## amorphous HfO2 with 6.7 OH per nm², reaction [C4H10O3Si]H* + HfCp(NMe2)3 → [C4H10O3Si]Hf(C5H5)(NMe2)2* + HNMe2 (HfCp(NMe2)3 = (cyclopentadienyl)tris(dimethylamido)hafnium) at a full inhibitor layer of butyltrihydroxysilane (bound by Si(nBu)(OH)3 + OH* → SiC4H11O3* + H2O; 4.2 per nm²), less one molecule per cell,, 1.19 nm² cell
optB88-vdW//r2SCAN+rVV10 results
remark: not checked against measurements; an unconfirmed saddle; one patch of a glass that a learned potential made; the reference layer relaxed to a lower form
ETS − E(separated reactants): -0.99 eV
activation barrier relative to the adsorbed state: 0.15 eV

## clean (2 × 1) Si(001) surface, band of the scissor of SiH2 bonded to Si (mixed with the scissor of SiH2 bonded to two Si; one mode per cell) at the reacting site after the step Si2H6(g) → Si2H5* + H* (at the two atoms of one dimer (bare Si and bare Si)), cell area 2.4 nm²
PBEsol results
remark: the product may have lower forms
harmonic wavenumber: 844 1/cm

## otherwise H-covered Si(001)-2×1, reaction Si2H6(g) → SiH3* + SiH3* (dissociative adsorption; SiH3 goes to the Si atom and SiH3 to the Sn atom) at the two atoms of one dimer (bare Si and bare Sn), 2.36 nm² cell
transition-state theory on HSE06-D3(BJ)//r2SCAN+rVV10 with a CCSD(T) cluster correction results
remark: r2SCAN+rVV10 missed its lab check on barriers; one fragment hasn't reached its own site
log₁₀ of the rate of crossing the barrier from the gas, per free site, in s⁻¹, at p = 1 Torr and T = 400 °C: 1.5
log₁₀ of the rate of crossing the barrier from the gas, per free site, in s⁻¹, at p = 1 Torr and T = 600 °C: 1.5
log₁₀ of the rate of crossing the barrier from the gas, per free site, in s⁻¹, at p = 1 Torr and T = 800 °C: 1.6
log₁₀ of the rate of crossing the barrier from the gas, per free site, in s⁻¹, at p = 1 Torr and T = 1000 °C: 1.7
lg(k/s⁻¹), adsorbed state → TS, at 400 °C: 8.4
lg(k/s⁻¹), adsorbed state → TS, at 600 °C: 9.2

## rutile GeO2 (P42/mnm, no. 136), vacant germanium site (VGe), most stable geometry for each charge state
r2SCAN results
remark: the same atoms are lower as another defect; a doubtful state; not checked against measurements
relaxation volume ΔV_rel of the 0 charge state: 8.8 Å³

## Ru(10-15): cyclo[C(CHCH)CH(O)CHCHCHCH]* → cyclo[C(CHC)CH(O)CHCHCHCH]* + H*
RPBE//rev-vdW-DF2 results
intrinsic activation energy of the surface step, from the adsorbed reactant: 0.04 eV

## cubic O3Y2, nitrogen incorporated on the oxygen sublattice (NO), q = 0, S = 1/2, approximately C1 symmetry
HSE06 results
total net spin on nitrogen atoms: 0.86 electrons
total net spin on oxygen atoms: 0.10 electrons
total net spin on yttrium atoms: 0.03 electrons

## wurtzite ZnS with Mg on 8.33% of the cation sites, stress-free, one quasi-random Zn44Mg4S48 cell, single domain
r2SCAN results
remark: not checked against measurements
elastic constant C11: 123 GPa
elastic constant C12: 58 GPa
elastic constant C13: 45 GPa
elastic constant C33: 145 GPa
elastic constant C44: 28 GPa

## amorphous SiO2 dried to 1.4 free OH per nm², with strained Si atoms exposed, reaction O-H* + Ge2H6 → O-GeH3* + GeH4, 1.45 nm² supercell
optB88-vdW//r2SCAN+rVV10 results
remark: not checked against measurements; one patch of a glass that a learned potential made; the slab has a lower form
reaction energy from the separated reactants to the adsorbed products: -0.47 eV
net reaction energy with reactants and products at infinite separation: -0.12 eV
desorption energy of the gaseous by-product: 0.35 eV

## HfI4 adsorbed on diamond(100)-(2×1) with one H on each dimer atom, molecularly adsorbed at 0.99 per nm²
RPBE-D3//r2SCAN+rVV10 results
remark: not checked against measurements
adsorption energy (negative if bound): -0.53 eV

## GaInO4Zn (R3m, no. 160), O vacancy, ordered cell, site: O (nearest neighbors 3 Ga, 1 Zn), charge state: 0
HSE06 results
remark: its small supercell probably lowers the symmetry; a lower structure may have been missed; this charge state may not be the stable one
gallium–vacancy separation for the 3 closest gallium atoms: 1.81 Å
minimum vacancy-to-zinc distance d_min: 2.62 Å

## surface reaction CH2C(O)CHNCH(ads) + O(ads) → CH2C(O)CHNC(ads) + OH(ads) on Cu(111)
RPBE//rev-vdW-DF2 results
remark: not checked against measurements
reaction energy with each species adsorbed separately: -0.32 eV

## a-Si3N4 surface bearing 4.3 NH2 groups and 4.3 NH groups per nm², reaction [C4H10O3Si]H* + MoO2Cl2 → [C4H10O3Si]MoO2Cl* + HCl at a full inhibitor layer of butyltrihydroxysilane (bound by Si(nBu)(OH)3 + NH2* → SiC4H11O3* + NH3; 3.4 per nm²), less one molecule per cell,, 1.16 nm² supercell, gas pressure 10 Pa
transition-state theory on rev-vdW-DF2//r2SCAN+rVV10 results
remark: not checked against measurements; its edge-sharing tetrahedra may be unusually reactive; one patch of a glass that a learned potential made; the reference layer relaxed to a lower form; the slab has a lower form; with estimated vibrations
log10 of the rate constant from the adsorbed state in s⁻¹ at 400 °C: 5.6

## gaseous Ir(cod), name: (1,5-cyclooctadiene)iridium
ωB97X-D3(BJ) results
Hirshfeld charge on Ir: 0.12 e
Hirshfeld charge on the 1,5-cyclooctadiene ligand: -0.12 e
Hirshfeld spin density on Ir: 0.83
Hirshfeld spin population on the 1,5-cyclooctadiene ligand: 0.17

## gaseous Ru(allyl)(cod), name: (allyl)(1,5-cyclooctadiene)ruthenium
r2SCAN-D4//ωB97X-D3(BJ) results
remark: not checked against measurements
vertical ionisation energy (VIE): 6.73 eV
IE_ad: 6.17 eV
EA_v: 0.92 eV
adiabatic electron affinity: 1.23 eV
anion vertical electron detachment energy (VEDE): 1.82 eV

## the reaction CNH* → NH* + C* on N/Ti-terminated TiN(100)
harmonic transition-state theory on r2SCAN+rVV10//rev-vdW-DF2 results
remark: the same calculation in rev-vdW-DF2 missed its lab check on barriers
log10 of the forward rate coefficient in s⁻¹ at 200 °C: -1.8
log10 of the forward rate coefficient in s⁻¹ at 300 °C: 0.9
log10 of the forward rate coefficient in s⁻¹ at 400 °C: 2.8
log10(k_rev/s⁻¹) at 300 °C, per site at unit coverages: 6.6

## gaseous Ta(NtBu)(NH2), name: amido(tert-butylimido)tantalum
ωB97X-D3(BJ) results
Hirshfeld charge on Ta: 0.33 e
tert-butylimide ligand charge (Hirshfeld): -0.24 e
net Hirshfeld charge on the amido (NH2) group: -0.09 e

## MgO (Fm-3m), vacancy of Mg, charge -1, spin 1/2, about C4v symmetry, nucleus: Mg with 6 O at 2.01 to 2.22 Å, 2.22 Å from the atom with the most spin
r2SCAN on HSE06 geometries results
remark: HSE06, which gave the structure, may spread the hole too far
CQ(²⁵Mg): 3.83 MHz
net unpaired spin inside the atomic Voronoi polyhedron: 0.006 electrons

## aqueous cleavage of the Hf-N bond of Hf(NH2)3-NHHf(NH2)3 (a cluster model of a nitrogen-rich nitride of Hf) by water, hydrolysis in pure H₂O, 3 explicit waters in addition to the reactants
LC-ωPBE-D3(BJ)/SMD//B3LYP-D4 results
remark: this method missed its lab check; the change with temperature is unreliable; the metal has fewer neighbors than in many solids, so may react far more easily than its film; the metal may hold too few waters; ωB97M-V's barriers on metals are below measured ones; forms with a further bridge, which can be much lower, were left out
log10 of the pseudo-first-order Eyring rate constant per bond in s⁻¹ at 80 °C in pure water: 4.3
log10 of the pseudo-first-order Eyring rate constant per bond in s⁻¹ at 160 °C in pure water: 5.8

## gas-phase reaction Ru(EtCp)Et(CO)2 → Ru(EtCp)H(CO)2 + C2H4
transition-state theory on PBE0-D3(BJ) results
remark: not checked against measurements
log10 of the HPL rate constant k∞ in s⁻¹ at 200 °C: -8.6
log10 of the HPL rate constant k∞ in s⁻¹ at 300 °C: -4.7
log10 of the HPL rate constant k∞ in s⁻¹ at 400 °C: -1.9

## trisilylamine adsorbed on bare Ge(100), with buckled dimers (p(2×2)), molecularly adsorbed at 0.78 per nm²
rev-vdW-DF2//r2SCAN+rVV10 results
remark: the same calculation in r2SCAN+rVV10 missed its lab check; at best metastable, as a reacted form is lower in r2SCAN+rVV10
adsorption energy (negative if bound): -0.61 eV

## a-Al2O3 with a surface OH coverage of 7.2 per nm², reaction CF3COOH → C2O2F3* + H*, 1.11 nm² supercell
rev-vdW-DF2//r2SCAN+rVV10 results
remark: not checked against measurements; one patch of a glass that a learned potential made; the slab has a lower form
annealed-surface reaction energy, separated reactants to adsorbed products: -1.61 eV

## reaction TaO2I(g) → TaO2(g) + I(g)
CCSD(T)//ωB97X-D3(BJ) results
remark: not checked against measurements
dissociation energy at 0 K: 3.15 eV

## 3C-SiC (F-43m) with B on 3.7% of the C sites (1.8×10²¹ cm⁻³), periodic array of neutral dopants, at the undoped r2SCAN lattice, no spin-orbit coupling
HSE06 on r2SCAN geometries results
remark: not checked against measurements; its carriers are neither clearly free nor bound
mag. moment/dopant: 1 μB
local magnetic moment of B: 0.19 μB
magnetic moment on the atoms neighboring B: 0.12 μB

## free-standing Hf0.5Zr0.5O2 slab (parent phase: monoclinic P21/c, orientation: (001), cation layers: 8), Hf/Zr in alternate layers, double-sided adsorption, 2 H2O per side, cell area 27 Å²
r2SCAN on r2SCAN+rVV10 geometries results
remark: not checked against measurements; sensitive to the arrangement of H
magnitude of the vacuum-level offset between the two faces: 0.31 eV

## atomic B on the stepped Mo(321) surface, most favorable site, 1.8 B atoms nm⁻²
rev-vdW-DF2 results
height h of B above the top atoms of the bare surface: 0.20 Å
B–Mo NN distance: 2.17 Å
net Bader charge of B: -0.70 e

## amorphous indium zinc oxide with an atomic In:Zn ratio of 1:2, O atom (bonded to 2 In and 2 Zn at 1.92 to 2.16 Å), quenched structure 1, no defects
r2SCAN with semicore states results
remark: such values missed their lab check; a learned potential made the glass
¹⁷O C_Q: 1.93 MHz

## CF2 adsorbed on bare Cu2O(111), coverage 0.81 per nm², intact
r2SCAN+rVV10 results
remark: at best metastable, as a reacted form is lower in r2SCAN+rVV10
adsorbate net charge from Bader analysis: -0.30 e
vacuum energy level shift on adsorption: 0.00 eV

## amorphous indium gallium oxide with an atomic In:Ga ratio of 1:1, O atom (bonded to 2 In and 1 Ga; 2.94 Å from the defect) at an O vacancy (charge +2; the missing O was bonded to 2 In and 1 Ga; nearest metals In at 2.2 Å, In at 2.4 Å, Ga at 2.8 Å, Ga at 3.1 Å and Ga at 3.4 Å)
LAK on r2SCAN geometries results
remark: such values missed their lab check; a learned potential made the glass; includes a lasting rearrangement of the glass
¹⁷O C_Q: 5.49 MHz

## adsorbate-free AlN(10-10), etch step *AlCl + HCl(g) → *AlCl-Cl + H (on 1 N) (HCl splitting its H-Cl bond; once the site has reacted with 1 HCl), 0.93 nm² surface cell
r2SCAN+rVV10 results
remark: not checked against measurements
E_ads of the reactant (negative if bound): -0.96 eV

## amorphous In-Ga-Zn-O (In:Ga:Zn = 1:4:1), Zn atom (bonded to 4 O; to 5 O without the defect; 3.74 Å from the defect) at an O vacancy holding one H (charge +1; as H on metal; the missing O was bonded to 3 Ga; nearest metals Ga at 1.8 Å, Ga at 2.3 Å, Ga at 2.8 Å, Ga at 3.0 Å and Ga at 3.1 Å)
HSE06 on r2SCAN geometries results
remark: such values missed their lab check; a learned potential made the glass
C_Q(⁶⁷Zn): -8.3 MHz

## orthorhombic (Pca2_1) Hf0.5Zr0.5O2(001) ferroelectric capacitor with Mo(110) electrodes at zero bias, single-domain ordered alloy 8 cation planes thick, atomically sharp interfaces, body-centered cubic molybdenum strained to the film, top contact with aluminum replacing every outermost cation and 1/2 oxygen removed per replaced cation, polarization measured from cubic fluorite and directed toward that contact
HSE06 band edges on the r2SCAN+rVV10 line-up results
remark: this method missed its lab check
electron SBH at the interface on the tail side of the polarization vector: 1.97 eV
electron Schottky barrier height with polarization pointing toward the interface: 1.37 eV
hole barrier height for polarization directed away from the interface: 3.77 eV
Schottky barrier for holes ΦBp (P toward the contact): 4.38 eV

## Al2O3 on the As-terminated In0.5Ga0.5As(001) surface, mean line of the regular Ga atoms inside the In0.5Ga0.5As in a stack
PBEsol on HSE06 geometries results
remark: one small model of the interface; the alloy is an ordered stand-in
σ of the initial-state Ga 2p core-level shifts over atoms: 0.04 eV